DFT results

La6RuZn5 in Immm | DFT-r2SCAN | elastic stiffness C44 25.9 GPa | elastic stiffness C55 13.3 GPa | elastic stiffness C66 24.3 GPa
S₂TeTi₂ in P2₁/m | DFT-r2SCAN | calculated band gap with SOC 0.00 eV
PtSi₂Ti₂ in P4/mbm | DFT-r2SCAN (remark: metallic, and in good metals electrons carry most of the heat) | ratio of bulk to shear moduli (K/G) 1.76 | longitudinal wave velocity 6.38 km/s | shear-wave speed c_s 3.63 km/s | average sound speed v_avg 4.03 km/s | T_Debye 490 K | minimal lattice thermal conductivity (k_min) 1.3 W m⁻¹ K⁻¹
Al₅FeNi₄ in P4/mmm | DFT-r2SCAN (remark: metallic, and in good metals electrons carry most of the heat) | ratio of bulk to shear moduli (K/G) 1.97 | longitudinal wave velocity 6.72 km/s | shear-wave speed c_s 3.70 km/s | average sound speed v_avg 4.12 km/s | T_Debye 538 K | minimal lattice thermal conductivity (k_min) 1.5 W m⁻¹ K⁻¹
CoSi₂Zr in Immm | DFT-r2SCAN | first-neighbor distance r(Co–Si) 2.20 Å | first-neighbor distance r(Zr–Si) 2.72 Å | first-neighbor distance r(Zr–Co) 2.91 Å
C7H3BrFNO3 in P21 | r²SCAN+rVV10 | average electron effective mass 6.90 m0
AlIrMnRu in F4̄3m | DFT-r2SCAN | maximum local spin magnetic moment μ_spin within a sphere 3.43 μ_B
Cu₃Mn₂O₄S₄Sr₄ in Ibam | DFT-HSE06 | calculated electronic band gap 0.00 eV
Br₆CaKTm in P3̄1c | r²SCAN+rVV10 | ΔH_f -2.16 eV/atom
Rb3AgPd2F9 in P-3m1 | DFT-r2SCAN | Rb 4p PDOS per atom integrated over occupied states 6.0 | occupied Rb 4p band centre relative to E_F -9.81 eV | Ag 4d PDOS per atom integrated over occupied states 9.6 | occupied Ag 4d band centre relative to E_F -2.59 eV | Pd 4d PDOS per atom integrated over occupied states 8.3 | occupied Pd 4d band centre relative to E_F -2.55 eV
CuAu-ordered GaSb₀.₅As₀.₅ in P4̄m2 | DFT-HSE06 | calculated electronic band gap 0.66 eV [measured: GaSb0.5As0.5 (alloy, F-43m): band gap = 0.81 eV]
GaS₂Sc₆Te₃ in C2/m | DFT-r2SCAN | avg. Bader vol. (Sc) 11.9 Å3 | avg. Bader vol. (Ga) 30.8 Å3 | avg. Bader vol. (Te) 36.2 Å3 | avg. Bader vol. (S) 26.9 Å3